Calculated properties

formula & space group & system & functional & remark & result \\
\hline
Zr$_2$GaC & P6$_3$/mmc, hexagonal & (10$\bar{1}$0) face, thickness t = 14.3 Å & GGA-PBEsol & - & density of states within about 0.2 eV of the Fermi energy 0.491 states/eV per atom \\
Sr$_4$SbP$_2$ & I$\bar{4}$2d, tetragonal & point defect $\mathrm{As_{Sb}}$, 1/4 substitution & MS1 & doubtful: it includes the strain energy of another functional's geometry & substitution energy -0.45 eV \\
Ba4FeBi3O12 & Im-3m & neutral O vacancy (next to 2 Bi), 40-atom cell & PBEsol+DMFT & - & maximum long-time d-shell magnetic moment in the paramagnetic phase 4.386 μB; largest instantaneous d-shell moment m$_{inst}$ 4.461 μB \\
MnFe2Pt2Ni & P2/m & - & r²SCAN & - & lattice constant a 2.801 angstrom; b lattice parameter 2.802 angstrom; cell length c 10.20 angstrom \\
Sr$_6$AlGaO$_2$ & Fm$\bar{3}$m, cubic & - & BLYP & - & formation enthalpy -1.30 eV atom⁻¹ \\
MnAgCuAl & F$\bar{4}$3m, cubic & - & GGA-PBEsol & - & maximum site-projected spin moment 3.533 μB; E$_{MCA}$ (positive: easy axis, negative: easy plane) 0.000 meV atom⁻¹; MAE per unit volume (positive for easy-axis anisotropy) 0.000 MJ/m³; orbital part of the moment on the most strongly magnetic element 0.003 μB \\
La$_3$Y$_2$LuO$_9$ & P3m1, trigonal & - & DSH & - & theoretical maximum bandgap in the neighbourhood of the Fermi energy 6.491 eV; theoretical energy of the lowest unoccupied state relative to the highest occupied state 6.491 eV \\
CdIn$_2$S$_2$Se$_2$ & C2, monoclinic & point defect $\mathrm{V_{In}}^{0}$ (site 1 of 2), 35-site supercell & SCAN+rVV10 & - & total magnetization of the cell 1 μB; maximum site-projected spin moment 0.180 μB \\
Ta$_2$W$_2$C$_3$Si & C2/m, monoclinic & - & TM & - & theoretical VBM–CBM gap 0.00 eV \\
Ga$_4$Al$_4$As$_7$Sb & Cm, monoclinic & point defect $\mathrm{V_{Ga}}^{0}$ (site 2 of 4), 32-atom supercell, referenced to the pure elements & SCAN+rVV10 & doubtful: it includes the strain energy of another functional's geometry & defect formation enthalpy ΔH$_f$ 2.84 eV \\
Ba$_3$CaGa$_3$ & P6$_3$/mmc, hexagonal & point defect $\mathrm{Ga_{i}}^{0}$, 42-atom supercell, referenced to the pure elements & MACE-MPA-0 (machine-learned potential) & - & defect formation enthalpy ΔH$_f$ 0.58 eV \\
CaGa$_4$ & Fmmm, orthorhombic & - & GGA-PBEsol & - & mean atomic volume 19.6 Å³/atom \\